Computed values

scandium monosilicate (Sc2SiO5) (space group #141), neutral Si vacancy, 32-site supercell by HSE06 -> computed energy gap between occupied and unoccupied states 2.837 eV, net μ_spin per cell 4 μ_B, largest on-site spin moment 0.744 μ_B
SnSb2Te4 (space group #166), Pd on the Sb site, 1 of 8 replaced by PBEsol -> computed energy gap between occupied and unoccupied states 0.000 eV
Al3In5Sb8 (space group #8), neutral Sb self-interstitial, 48-site supercell by PBEsol -> computed energy gap between occupied and unoccupied states 0.000 eV
CrAsO4 (space group Pnma), Pb substituting for Cr, 1 in 8 by HSE06 -> computed energy gap between occupied and unoccupied states 1.228 eV, net μ_spin per cell 20 μ_B, largest on-site spin moment 2.605 μ_B